First-principles data

## trigonal Cu₃CsS₂ (space group P3̄m1, #164)
r2SCAN meta-GGA results
clamped-ion permittivity ε∞ computed with the r2SCAN functional: 4.75

## Li7N2Br (space group R-3m)
r2SCAN meta-GGA results
clamped-ion permittivity ε∞ computed with the r2SCAN functional: 4.38

## monoclinic Cu₄AgLuS₄ (space group P2/c, #13)
r2SCAN meta-GGA results
clamped-ion permittivity ε∞ computed with the r2SCAN functional: 9.54

## KCaF3 (space group R3c)
r2SCAN meta-GGA results
clamped-ion permittivity ε∞ computed with the r2SCAN functional: 2.01

## cubic BiLaBa₂O₆ (space group Fm3̄m, #225)
r2SCAN meta-GGA results
clamped-ion permittivity ε∞ computed with the r2SCAN functional: 4.39

## orthorhombic TiAlLiO₄ (space group Imma, #74)
r2SCAN meta-GGA results
clamped-ion permittivity ε∞ computed with the r2SCAN functional: 3.93

## double perovskite TaScBa₂O₆
r2SCAN meta-GGA results
clamped-ion permittivity ε∞ computed with the r2SCAN functional: 4.55

## rhombohedral BaMgBF₇ (space group R3̄, #148)
r2SCAN meta-GGA results
clamped-ion permittivity ε∞ computed with the r2SCAN functional: 2.00

## orthorhombic La₂SeS₂ (space group Pnma, #62)
r2SCAN meta-GGA results
clamped-ion permittivity ε∞ computed with the r2SCAN functional: 7.11

## LaLuO3 (space group R3c)
r2SCAN meta-GGA results
clamped-ion permittivity ε∞ computed with the r2SCAN functional: 4.23

## monoclinic RbB₂F₇ (space group C2, #5)
r2SCAN meta-GGA results
clamped-ion permittivity ε∞ computed with the r2SCAN functional: 1.68

## matlockite (PbClF) (space group P4/nmm)
r2SCAN meta-GGA results
clamped-ion permittivity ε∞ computed with the r2SCAN functional: 4.36

## monoclinic SnZrSr₂O₆ (space group P2₁/c, #14)
r2SCAN meta-GGA results
clamped-ion permittivity ε∞ computed with the r2SCAN functional: 4.01

## tetragonal HfB₂O₅ (space group P4/nbm, #125)
r2SCAN meta-GGA results
clamped-ion permittivity ε∞ computed with the r2SCAN functional: 3.42

## SrCaHf2O6 (space group R3)
r2SCAN meta-GGA results
clamped-ion permittivity ε∞ computed with the r2SCAN functional: 4.04

## tetragonal Al₂LiNaTe₄ (space group I4̄, #82)
r2SCAN meta-GGA results
clamped-ion permittivity ε∞ computed with the r2SCAN functional: 5.33